Simulation summary

Task: estimate the LDA on r2SCAN+rVV10 geometries result for a slab of hexagonal wurtzite Zn₀.₆₇Mg₀.₃₃O(0001) in contact on both sides with the B-terminated surface of short-circuited ZrB₂(0001) electrodes (8-cation-layer monodomain film, minority cations ordered in zigzag chains, sharp interfaces, AlB₂-structure ZrB₂ electrodes strained to the film lattice) (remark: not checked against measurements; carriers spilled into the film in r2SCAN+rVV10, so barriers and fields reflect a pinned band edge, not the interface).
Answer: out-of-plane electric field in the film (negative if it opposes the polarization) 10.5 MV/cm

Q: What does r2SCAN give for an O atom (bonded to 2 In and 1 Ga; 2.91 Å from the defect) at interstitial H (charge +1; as a hydroxyl; nearest metals Ga at 2.5 Å, In at 2.6 Å, Ga at 2.6 Å, In at 2.7 Å and In at 2.9 Å) in amorphous indium gallium oxide with an atomic In:Ga ratio of 1:2 (remark: not checked against measurements; a learned potential made the glass; without the cell's charged background, about 0.2 eV higher per unit of positive charge; with the core hole its sign may differ)?
A: The initial-state O 1s binding-energy shift (relative to its element's mean in the defect-free film) is -0.11 eV and the initial-state O 1s binding-energy shift (relative to the same atom without the defect) is 0.01 eV.

Task: estimate the rev-vdW-DF2//r2SCAN+rVV10 result for the reaction SbH3(g) → SbH2* + H* (dissociative adsorption; SbH2 goes to the Sn atom and H to the Ge atom) at the two atoms of one dimer (bare Ge and bare Sn) on otherwise H-saturated Ge(001)(2×1) (surface cell area 2.56 nm²) (remark: r2SCAN+rVV10 missed its lab check on barriers; one fragment hasn't reached its own site).
Answer: activation barrier (from the adsorbed state) 0.42 eV and transition-state energy (relative to the separated reactants) -0.22 eV

Task: estimate the LAK on r2SCAN geometries result for a Zn atom (bonded to 4 O at 1.94 to 2.02 Å) (the higher in coupling of 2 such) in amorphous In-Zn oxide (In:Zn = 1:5) (defect-free, quenched sample 4) (remark: such values missed their lab check; a learned potential made the glass; the sign means little, as η is near 1).
Answer: quadrupole coupling C_Q of ⁶⁷Zn 22.3 MHz

Task: estimate the PBEsol on r2SCAN+rVV10 geometries result for a capacitor at V = 0 (film: wurtzite Al₀.₈₆B₀.₁₄N (0001), both electrodes: NbN (111) with Nb termination) (8 cation planes across the film, ordered cation sublattice with zigzag chains of the minority species, film's in-plane lattice imposed on NaCl-type NbN, no domain walls) (remark: the same calculation in r2SCAN+rVV10 missed its lab check; an electrode reconstructed; an interface reacted; includes any change in the interface's bonding).
Answer: change in the electron barrier on polarization switching (pointing away from the electrode minus toward it) -0.39 eV

Task: estimate the r2SCAN+rVV10//rev-vdW-DF2 result for the reaction AlCl3* → AlCl2* + Cl* on Al/Ir-terminated IrAl(110) precovered with 2.9 CH2CHCH2 per nm² (1.02 nm² cell) (remark: the same calculation in rev-vdW-DF2 missed its lab check on clean surfaces' barriers; the saddle has no imaginary mode on a rigid slab).
Answer: activation barrier from the adsorbed reactant 0.57 eV and energy of the transition state relative to the gas-phase reactant -2.25 eV

Q: What does CCSD(T)//ωB97X-D3(BJ) give for the gas-phase formation of HfH₃I and AlH₂I from HfH₂I₂ and AlH₃ via ligand exchange (remark: not checked against measurements)?
A: The reaction enthalpy at 298 K is 57.4 kJ/mol.

Q: What does rev-vdW-DF2 give for SiH2CH3 adsorbed on Si-terminated IrSi(011) (axes b < a < c) precovered with 4.4 PF3 per nm² (1.57 nm² surface supercell)?
A: The shortest bond from adsorbate Si to surface Ir is 2.33 Å, the shortest bond from adsorbate Si to surface Si is 2.65 Å, the shortest bond from adsorbate H to surface Si is 1.65 Å, the longest C-H bond length within the adsorbate is 1.10 Å, the C-Si bond length within the adsorbate is 1.87 Å and the longest Si-H bond length within the adsorbate is 1.71 Å.

Task: estimate the ωB97M-V/SMD//B3LYP-D4 result for the aqueous cleavage of the Si-N bond of Si(OH)3-NHSiH3 (a cluster model of silicon nitride) by H3PO4 (2 further explicit waters, etchant at 1 mol/L, associative path) (remark: this method missed its lab check).
Answer: electronic energy of the reactant complex relative to the separated reactants -43.5 kJ/mol, electronic energy of the first transition state relative to the separated reactants (Si-O forms) -32.7 kJ/mol, electronic energy of the intermediate relative to the separated reactants (adduct) -73.5 kJ/mol, electronic energy of the second transition state relative to the separated reactants (Si-N breaks) -49.7 kJ/mol and electronic energy of the product complex relative to the separated reactants -104.9 kJ/mol

Q: What does r2SCAN on r2SCAN+rVV10 geometries give for an N atom (bonded to 2 C, and to Zr of the surface) of intact adsorbed imidazole on hydroxylated m-ZrO₂(-111) at a bridging OH coverage of 4.5 nm⁻² (areal coverage of 0.75 per square nanometer)?
A: The Bader charge of N (ground state) is -1.35 e, the Bader charge of N (with the core hole, counting its charge) is -1.19 e and the adsorbate's gain of Bader electrons with the core hole (which overstates the charge transfer) is 0.14.

Task: estimate the collision-limit rate theory on ωB97M-V//ωB97X-D3(BJ) result for the protolytic elimination of HBr from TiHBr₃ + H₂ to form TiH₂Br₂ in the gas phase (remark: this method missed its lab check on rates; no saddle was found, and the real rate may be far lower).
Answer: log10 of an upper bound on the reaction probability per collision (100 °C, high-pressure limit) -23.5, log10 of an upper bound on the reaction probability per collision (200 °C, high-pressure limit) -18.3, log10 of an upper bound on the reaction probability per collision (300 °C, high-pressure limit) -14.9 and log10 of an upper bound on the reaction probability per collision (400 °C, high-pressure limit) -12.5

Q: What does rev-vdW-DF2//r2SCAN+rVV10 give for OH adsorbed on a clean 4H-SiC (11-20) slab (molecular adsorption, coverage 0.93 nm⁻²) (remark: the same calculation in r2SCAN+rVV10 missed its lab check)?
A: The adsorption energy (negative if bound) is -4.35 eV.